{"compound": "Mg6InGa5(010) surface", "space_group": "C2/m", "system": "slab thickness = 19.3 Å", "method": "r2SCAN+D3(BJ)", "density of states within about 0.2 eV of the Fermi level [states/eV per atom]": 0.378}
{"compound": "Be6NiZn", "space_group": "R-3m", "method": "GGA-PBEsol", "density of states within about 0.2 eV of the Fermi level [states/eV per atom]": 0.194, "shear modulus (Hill average) [GPa]": 79.49, "Young's modulus (Hill average) [GPa]": 200.5, "elastic constant C11 [GPa]": 310.6, "elastic constant C12 [GPa]": 76.47, "elastic constant C13 [GPa]": 39.30}
{"compound": "Hf4Se", "system": "(100) film, about 8 Å thick, with Ti for the outermost Hf", "method": "r²SCAN", "density of states within about 0.2 eV of the Fermi level [states/eV per atom]": 0.812, "spin polarisation near the Fermi level [%]": 0.99}
{"compound": "Sc5Co4Sn", "space_group": "P4/mmm", "method": "N12", "density of states within about 0.2 eV of the Fermi level [states/eV per atom]": 0.551}
{"compound": "Zr3N2(0001) surface", "space_group": "R-3c", "system": "slab thickness = 10.4 Å", "method": "r2SCAN+rVV10", "density of states within about 0.2 eV of the Fermi level [states/eV per atom]": 0.656}
{"compound": "MnCo4(110) surface", "space_group": "I4/m", "system": "slab thickness = 7.7 Å", "method": "r²SCAN", "density of states within about 0.2 eV of the Fermi level [states/eV per atom]": 0.751, "spin polarisation near the Fermi level [%]": -59.18, "largest spin moment on one atom [μB]": 3.575}
{"compound": "LaPtGa3(100) surface", "space_group": "I4mm", "system": "slab thickness = 8.7 Å", "method": "HISS", "density of states within about 0.2 eV of the Fermi level [states/eV per atom]": 0.468}
{"compound": "CaAg2Zn2(100) surface", "space_group": "I4/mmm", "system": "slab thickness = 4.2 Å", "method": "r2SCAN+D3(BJ)", "remark": "doubtful", "density of states within about 0.2 eV of the Fermi level [states/eV per atom]": 0.455}
{"compound": "La2InGe(010) surface", "space_group": "Amm2", "system": "slab thickness = 6.9 Å", "method": "HSEsol", "remark": "doubtful: the cell's symmetry or starting geometry may have kept it from a lower structure", "density of states within about 0.2 eV of the Fermi level [states/eV per atom]": 1.147}
{"compound": "YAuCuSi2", "system": "(100) film, about 10 Å thick, with Pd for the outermost Au", "method": "GGA-PBEsol", "density of states within about 0.2 eV of the Fermi level [states/eV per atom]": 0.368}
{"compound": "Ti6N5(110) surface", "space_group": "C2/m", "system": "slab thickness = 8.5 Å", "method": "r²SCAN", "density of states within about 0.2 eV of the Fermi level [states/eV per atom]": 0.514}
{"compound": "Ni3Fe(11-20) surface", "space_group": "R-3m", "system": "slab thickness = 3.7 Å", "method": "GGA-PBEsol", "density of states within about 0.2 eV of the Fermi level [states/eV per atom]": 1.345, "spin polarisation near the Fermi level [%]": -74.80, "largest spin moment on one atom [μB]": 2.929}
{"compound": "ScGaAl", "system": "(001) film, about 8 Å thick (on the ordered crystal's own axes), with Ge for the outermost Ga", "method": "DFT-LDA", "remark": "doubtful", "density of states within about 0.2 eV of the Fermi level [states/eV per atom]": 0.681}
{"compound": "Co4Pd", "space_group": "R-3m", "method": "r²SCAN", "density of states within about 0.2 eV of the Fermi level [states/eV per atom]": 0.790, "spin polarisation near the Fermi level [%]": -63.97, "shear modulus (Hill average) [GPa]": 92.63, "Young's modulus (Hill average) [GPa]": 240.8, "elastic constant C11 [GPa]": 357.0, "elastic constant C12 [GPa]": 135.3}
{"compound": "CaRhBi(010) surface", "space_group": "Pnma", "system": "slab thickness = 7.0 Å", "method": "HSE", "density of states within about 0.2 eV of the Fermi level [states/eV per atom]": 0.501}
{"compound": "ScHf4Rh5(110) surface", "space_group": "P4/mmm", "system": "slab thickness = 9.2 Å", "method": "r²SCAN", "density of states within about 0.2 eV of the Fermi level [states/eV per atom]": 0.533}
{"compound": "Ca2AlF8(100) surface", "space_group": "C2/m", "system": "slab thickness = 13.1 Å", "method": "HISS", "density of states within about 0.2 eV of the Fermi level [states/eV per atom]": 0.444}
{"compound": "CoPt2Cu4", "space_group": "Immm", "system": "(100) surface, 5.3 Å film", "method": "WC", "density of states within about 0.2 eV of the Fermi level [states/eV per atom]": 0.850, "spin polarisation near the Fermi level [%]": -65.48, "largest spin moment on one atom [μB]": 1.997}
{"compound": "Sc5IrNi4(110) surface", "space_group": "P4/mmm", "system": "slab thickness = 8.8 Å", "method": "vdW-DF-cx", "density of states within about 0.2 eV of the Fermi level [states/eV per atom]": 0.565}
{"compound": "Sr2Ti2Bi2OF2(100) surface", "space_group": "I4/mmm", "system": "slab thickness = 8.1 Å", "method": "DFT-LDA", "density of states within about 0.2 eV of the Fermi level [states/eV per atom]": 0.408}
{"compound": "Nb2SC MAX phase", "space_group": "P63/mmc", "method": "GGA-PBEsol", "density of states within about 0.2 eV of the Fermi level [states/eV per atom]": 0.419}
{"compound": "V7Ru5(010) surface", "space_group": "Cmmm", "system": "slab thickness = 18.9 Å", "method": "GGA-PBEsol", "density of states within about 0.2 eV of the Fermi level [states/eV per atom]": 0.928}
{"compound": "Ta5Nb4Pt", "system": "(110) film, about 9 Å thick ({110} on the underlying cubic axes), with Zr for the outermost Nb", "method": "BEEF-vdW", "density of states within about 0.2 eV of the Fermi level [states/eV per atom]": 1.276}
{"compound": "Cs2PdAuO4", "space_group": "Amm2", "method": "GGA-PBEsol", "density of states within about 0.2 eV of the Fermi level [states/eV per atom]": 0.725, "shear modulus (Hill average) [GPa]": 10.88, "Young's modulus (Hill average) [GPa]": 29.04, "Poisson's ratio (Hill average)": 0.334, "longitudinal speed of sound in a polycrystal [km/s]": 2.815, "transverse speed of sound in a polycrystal [km/s]": 1.404}